rev-vdW-DF2//r2SCAN+rVV10 run on H-terminated Ge(001)-(2×1) except at the reaction site, reaction GeH3Cl(g) → GeH3* + Cl* (dissociative adsorption) at the two atoms of one dimer (bare Ge and bare Ge), periodic surface cell, 2.56 nm² (remark: r2SCAN+rVV10 missed its lab check on barriers) finished: forward reaction barrier from the adsorbed state = 0.49 eV, energy of the transition state above the separated reactants = -0.08 eV, reverse activation energy = 1.60 eV, overall activation energy, largest rise from any state to a later one = 0.49 eV
HSE06-D3(BJ)//r2SCAN+rVV10 run on Si(100)-(2×1), with one H on each dimer atom, reaction Si-H* + Ga(NMe2)3 → Si-Ga(NMe2)2* + HNMe2 (ligand exchange on a hydrogen-ended surface), 1.18 nm² cell (remark: not checked against measurements) finished: barrier height ΔE‡ referenced to the adsorbed reactant state = 0.63 eV, ΔETS (vs. separated reactants) = -0.14 eV, reverse barrier height measured from the adsorbed product state = 1.70 eV, overall barrier height including desorption, max(Ej − Ei) over all states i and later states j = 0.94 eV
HSE06-D3(BJ)//r2SCAN+rVV10 run on clean β-Si₃N₄(0001) surface, etch step *NH2 + *NH → *N + NH3(g) (NH3 forming from NH2 and a neighbouring NH; once the site has reacted with 3 HBr), supercell cross-section 1.50 nm² (remark: not checked against measurements; the initial surface may have a lower form; the surface is metastable, as it has a lower form) finished: reaction barrier height = 1.07 eV, activation energy of the reverse reaction starting from the adsorbed products = 1.49 eV, maximum energy increase from any state to any later state along the reaction path, counting desorption = 2.19 eV
HSE06-D3(BJ)//r2SCAN+rVV10 run on fluorinated alpha-Al₂O₃(0001), 10.2 F/nm², ligand transfer F* + AlCl(CH3)2 → CH3* + AlFCl(CH3), which hands CH3 to a top Al atom (originally bonded to 2 O and 2 F; already with 2 CH3 in place of as many F), 1.37 nm^2 surface supercell (remark: r2SCAN+rVV10 missed its lab check on barriers; a lower path may exist; the barrier may be largely the molecule's release from another site; the starting surface has a lower form) finished: intrinsic barrier from the adsorbed state = 2.80 eV, ΔETS (relative to the separated reactants) = 1.19 eV, activation energy of the reverse reaction, measured from the adsorbed products = 0.39 eV
r2SCAN+rVV10 run on InN(0001)-(2×2)-In_ad, clean surface, reaction CH4(g) → CH3* + H* (dissociative adsorption; CH3 goes to the In rest atom and H to the In adatom) at an adatom and the nearest rest atom (bare In and bare In), periodic surface cell, 1.30 nm² (remark: this method missed its lab check on barriers; its electronic state is in doubt; the path was followed in a higher electronic state; the surface has already gained unpaired spins) finished: forward reaction barrier from the adsorbed state = 1.75 eV, overall activation energy, largest rise from any state to a later one = 1.75 eV
r2SCAN+rVV10 run on SiO₂ (amorphous, OH coverage 4.1 nm⁻²), reaction O-H* + SiH3Cl → O-SiH3* + HCl (first ligand exchange), slab area 1.45 nm² per cell (remark: this method missed its lab check on barriers; one patch of a glass that a learned potential made) finished: barrier height ΔE‡ referenced to the adsorbed reactant state = 0.95 eV, ΔETS (vs. separated reactants) = 0.40 eV, reverse barrier height measured from the adsorbed product state = 0.95 eV, overall barrier height including desorption, max(Ej − Ei) over all states i and later states j = 0.95 eV
r2SCAN+rVV10 run on AlN(10-10), with one OH on each top Al and one H on each top N, reaction O-H* + InMe3 → O-InMe2* + CH4 (first ligand exchange), 0.93 nm² cell (remark: this method missed its lab check on barriers) finished: forward reaction barrier from the adsorbed state = 0.59 eV, energy of the transition state above the separated reactants = -0.42 eV, reverse reaction barrier relative to the adsorbed product state = 1.60 eV, energetic span δE, max(Ej − Ei) with state j after state i, desorption included = 0.59 eV
r2SCAN+rVV10 run on clean InSb(110) surface, reaction H2S(g) → SH* + H* (dissociative adsorption; SH goes to the In atom and H to the Sb atom) at two bonded surface atoms (bare In and bare Sb), periodic surface cell, 1.80 nm² (remark: this method missed its lab check on barriers) finished: forward reaction barrier from the adsorbed state = 1.07 eV, energy of the transition state above the separated reactants = 0.36 eV, reverse activation energy = 0.65 eV